1. Ni2Cu3Al5 in P4/mmm: SevenNet-0 (machine-learned potential) (remark: doubtful: it relaxed to a cell whose proportions differ from the given one's by over 8%) stiffness matrix element C44 24.25 GPa
2. WC-type TaC in P-6m2: PET-OMAD-S (machine-learned potential) stiffness matrix element C44 97.48 GPa
3. rhombohedral K₄CdP₂ in R3̄m, no. 166: r2SCAN stiffness matrix element C44 5.57 GPa, Voigt-Reuss-Hill Poisson ratio ν_VRH 0.290, longitudinal wave speed c_L in a polycrystal 3.672 km/s, v_t (polycrystal) 1.998 km/s, Debye temperature from elastic constants 200.8 K
4. rhombohedral In₄Ga₄As₄BiSb₃ in R3m, no. 160: PET-OMat-S (machine-learned potential) stiffness matrix element C44 21.81 GPa, highest Gamma-point phonon wavenumber of the calculated cell 227.1 cm-1, alloy formation enthalpy from the R3m parent compounds InGaAsBi and InGaAsSb 1.082 meV atom⁻¹, Voigt-Reuss-Hill Poisson ratio ν_VRH 0.260, longitudinal wave speed c_L in a polycrystal 3.750 km/s, v_t (polycrystal) 2.136 km/s
5. In2PAs in I-42d: PBEsol stiffness matrix element C44 39.89 GPa
6. rhombohedral ordered Cd₀.₄Zn₀.₆S₀.₆Se₀.₄ in R3m, no. 160: PET-OMat-S (machine-learned potential) stiffness matrix element C44 19.77 GPa
7. hexagonal W₄Mo₃N₇ in P6̄m2, no. 187: MACE-MPA-0 (machine-learned potential) stiffness matrix element C44 189.5 GPa, Voigt-Reuss-Hill Poisson ratio ν_VRH 0.301
8. ScBS3 in R-3c: MACE-MPA-0 (machine-learned potential) stiffness matrix element C44 29.12 GPa, highest Gamma-point phonon wavenumber of the calculated cell 731.5 cm-1, Voigt-Reuss-Hill Poisson ratio ν_VRH 0.320, longitudinal wave speed c_L in a polycrystal 6.649 km/s, v_t (polycrystal) 3.424 km/s, Debye temperature from elastic constants 425.7 K
9. rhombohedral CeLaH₄ in R3̄m, no. 166: PET-OMat-S (machine-learned potential) stiffness matrix element C44 24.60 GPa
10. hexagonal Ti₂TaAlC₂ in P6₃mc, no. 186: MACE-MPA-0 (machine-learned potential) stiffness matrix element C44 123.2 GPa, Voigt-Reuss-Hill Poisson ratio ν_VRH 0.221
11. tetragonal K₂MgH₂F₂ in I4/mmm, no. 139: SevenNet-l3i5 (machine-learned potential) stiffness matrix element C44 16.77 GPa, Voigt-Reuss-Hill Poisson ratio ν_VRH 0.163, longitudinal wave speed c_L in a polycrystal 5.039 km/s, v_t (polycrystal) 3.198 km/s, Debye temperature from elastic constants 408.8 K
12. Zn3SSeTe in P3m1: MACE-MPA-0 (machine-learned potential) stiffness matrix element C44 18.99 GPa
13. hexagonal KSn₂AsBr₂ in P6̄m2, no. 187: PBEsol stiffness matrix element C44 18.96 GPa, Voigt-Reuss-Hill Poisson ratio ν_VRH 0.317, longitudinal wave speed c_L in a polycrystal 3.258 km/s, v_t (polycrystal) 1.687 km/s, Debye temperature from elastic constants 180.7 K
14. rhombohedral Mg₆TeSeO₁₂ in R3̄, no. 148: MACE-MPA-0 (machine-learned potential) stiffness matrix element C44 74.62 GPa, highest Gamma-point phonon wavenumber of the calculated cell 748.5 cm-1, alloy formation enthalpy from the R3̄ parent compounds Mg₃TeO₆ and Mg₃SeO₆ 7.159 meV atom⁻¹, Voigt-Reuss-Hill Poisson ratio ν_VRH 0.271, longitudinal wave speed c_L in a polycrystal 7.424 km/s, v_t (polycrystal) 4.162 km/s
15. In3SbP2 in I-4m2: PET-OMat-S (machine-learned potential) stiffness matrix element C44 31.32 GPa, highest Gamma-point phonon wavenumber of the calculated cell 282.1 cm-1, Voigt-Reuss-Hill Poisson ratio ν_VRH 0.287, theoretical Vickers hardness (H_v, empirical model) 3.622 GPa, longitudinal wave speed c_L in a polycrystal 4.034 km/s, v_t (polycrystal) 2.204 km/s
16. tetragonal HfWTe₈ in P422, no. 89: PET-OMat-S (machine-learned potential) stiffness matrix element C44 8.73 GPa
17. rhombohedral ScInGaAlSe₆ in R3, no. 146: PET-OMAD-S (machine-learned potential) stiffness matrix element C44 19.81 GPa, highest Gamma-point phonon wavenumber of the calculated cell 280.9 cm-1, alloy formation enthalpy from the R3 parent compounds In₂GaAlSe₆ and Sc₂GaAlSe₆ 2.581 meV atom⁻¹, Voigt-Reuss-Hill Poisson ratio ν_VRH 0.351, longitudinal wave speed c_L in a polycrystal 4.339 km/s, v_t (polycrystal) 2.078 km/s
18. L12 PtNi₃ in Pm3̄m, no. 221: PBEsol stiffness matrix element C44 140.9 GPa, highest spin magnetic moment among all atomic sites 0.699 Bohr magnetons, Voigt-Reuss-Hill Poisson ratio ν_VRH 0.311, longitudinal wave speed c_L in a polycrystal 5.293 km/s, v_t (polycrystal) 2.774 km/s, Debye temperature from elastic constants 407.3 K
19. trigonal Sn₂SiGe₃ in P3m1, no. 156: PBEsol stiffness matrix element C44 32.61 GPa, Voigt-Reuss-Hill Poisson ratio ν_VRH 0.250, theoretical Vickers hardness (H_v, empirical model) 5.346 GPa, longitudinal wave speed c_L in a polycrystal 4.548 km/s, v_t (polycrystal) 2.625 km/s, Debye temperature from elastic constants 292.7 K
20. NiAl7 in I4/mmm: MACE-MPA-0 (machine-learned potential) stiffness matrix element C44 23.71 GPa
21. MgZnSiGeO6 in R3: PBE stiffness matrix element C44 54.90 GPa, highest Gamma-point phonon wavenumber of the calculated cell 704.0 cm-1, alloy formation enthalpy from the R3 parent compounds MgZnGe₂O₆ and MgZnSi₂O₆ 6.267 meV atom⁻¹, Voigt-Reuss-Hill Poisson ratio ν_VRH 0.288, longitudinal wave speed c_L in a polycrystal 7.622 km/s, v_t (polycrystal) 4.157 km/s
22. trigonal ordered InTe₀.₂₅Se₀.₂₅S₀.₅ in P3m1, no. 156: PBE+D3(BJ) stiffness matrix element C44 11.00 GPa, highest Gamma-point phonon wavenumber of the calculated cell 254.2 cm-1, alloy formation enthalpy from the P3m1 parent compounds In₂SeS and In₂TeS 4.481 meV atom⁻¹
23. trigonal PdNi₂ in P3̄m1, no. 164: SevenNet-l3i5 (machine-learned potential) stiffness matrix element C44 54.03 GPa, Voigt-Reuss-Hill Poisson ratio ν_VRH 0.336, longitudinal wave speed c_L in a polycrystal 5.153 km/s, v_t (polycrystal) 2.563 km/s, Debye temperature from elastic constants 367.3 K
24. rhombohedral GaAlS₃ in R3c, no. 161: PET-OMat-S (machine-learned potential) stiffness matrix element C44 27.84 GPa, Voigt-Reuss-Hill Poisson ratio ν_VRH 0.315, longitudinal wave speed c_L in a polycrystal 6.282 km/s, v_t (polycrystal) 3.264 km/s, Debye temperature from elastic constants 414.1 K
25. rhombohedral ScIn₂AlO₆ in R3, no. 146: SevenNet-l3i5 (machine-learned potential) stiffness matrix element C44 74.70 GPa, Voigt-Reuss-Hill Poisson ratio ν_VRH 0.299, longitudinal wave speed c_L in a polycrystal 6.858 km/s, v_t (polycrystal) 3.674 km/s, Debye temperature from elastic constants 539.5 K
26. SrCaPCl in P4/mmm: PBEsol stiffness matrix element C44 22.79 GPa, Voigt-Reuss-Hill Poisson ratio ν_VRH 0.218, longitudinal wave speed c_L in a polycrystal 5.210 km/s, v_t (polycrystal) 3.127 km/s, Debye temperature from elastic constants 347.3 K
27. rhombohedral AgCrSeTe in R3m, no. 160: PET-OMat-S (machine-learned potential) stiffness matrix element C44 13.43 GPa
28. hexagonal Be₃Y₂As₄ in P6̄m2, no. 187: PBEsol stiffness matrix element C44 23.18 GPa, highest Gamma-point phonon wavenumber of the calculated cell 673.0 cm-1
29. hexagonal Y₄AsPS₃ in P6̄m2, no. 187: PBEsol stiffness matrix element C44 29.16 GPa, highest Gamma-point phonon wavenumber of the calculated cell 369.4 cm-1, Voigt-Reuss-Hill Poisson ratio ν_VRH 0.301, longitudinal wave speed c_L in a polycrystal 5.187 km/s, v_t (polycrystal) 2.768 km/s, Debye temperature from elastic constants 318.9 K
30. trigonal Sn₄Ge₈SeS₃Te₈ in P3m1, no. 156: PET-MAD-S 1.6 (machine-learned potential) stiffness matrix element C44 27.86 GPa, highest Gamma-point phonon wavenumber of the calculated cell 221.6 cm-1, alloy formation enthalpy from the P3m1 parent compounds SnGe₂SeTe₂ and SnGe₂STe₂ 0.108 meV atom⁻¹, Voigt-Reuss-Hill Poisson ratio ν_VRH 0.214, longitudinal wave speed c_L in a polycrystal 3.137 km/s, v_t (polycrystal) 1.891 km/s
31. CrZnTe2 in R-3m: PET-OMat-S (machine-learned potential) (remark: not the ground state) stiffness matrix element C44 16.08 GPa, Voigt-Reuss-Hill Poisson ratio ν_VRH 0.334, longitudinal wave speed c_L in a polycrystal 3.408 km/s, v_t (polycrystal) 1.702 km/s, Debye temperature from elastic constants 198.0 K
32. hexagonal Al₃GaPN₃ in P6₃mc, no. 186: PET-MAD-S 1.6+D3(BJ) (machine-learned potential) stiffness matrix element C44 84.19 GPa, highest Gamma-point phonon wavenumber of the calculated cell 701.1 cm-1, alloy formation enthalpy from the P63mc parent compounds Al₃GaN₄ and Al₃GaP₄ 182.4 meV atom⁻¹, Voigt-Reuss-Hill Poisson ratio ν_VRH 0.274, theoretical Vickers hardness (H_v, empirical model) 13.49 GPa, longitudinal wave speed c_L in a polycrystal 8.816 km/s